Calculated properties

crystal	symmetry	system	theory	remark	net magnetic moment μ [μ_B/atom]	experiment
Al₂MnCr	P4/mmm	-	DFT-HSE06	-	1.79	-
PuNi3-type Ni₃Y	-	-	DFT-PBEsol	-	0.02	saturation moment per atom = 0.03 μB (magnetic measurement)
InFeZr₂	P4/mmm	-	PBEsol+SOC	-	0.17	-
RuTiZrPb₃O₉	Amm2	(100) in-plane biaxial strain of +1.2%	DFT-PBEsol	-	0.12	-
Fe₃Se₃S	R3̄m	-	SCAN	-	1.21	-
Al₂RhFe	P4/mmm	same cell size and shape as FeCoAl₂	WC	-	0.04	-
LiLa2FeO6	R-3	+1.5% uniaxial strain along [0001], other dimensions held	HISS	not the ground state	0.30	-
rutile vanadium(IV) oxide	-	ε_[110] = -0.75%, uniaxial	PBEsol+SOC	-	0.33	-
Ce2Ir3PdSi4	P-4m2	at 2.5 GPa	HSE12	-	0.21	-
ZrNbCoSi2	I-4m2	-	DFT-HSE06	-	0.46	-
Pt₂VSSe₅	Cm	-	HSE06+D3(BJ)	-	0.11	-
Co4PtPd2Ni3	P4mm	-	AM05	-	0.99	-
AgGdS₂	I4₁md	-	DFT-HSE06	-	1.75	-
Fe2Co2Ga	R-3m	-	DFT (LDA)	-	1.44	-
Ir₃UB₂	P6/mmm	ε_[0001] = +0.5%, uniaxial	DFT-PBEsol	-	0.31	-
C₂₀H₁₆Br₄FeS₈Se₈	P1̄	-	HSE06+D3(BJ)	-	0.09	-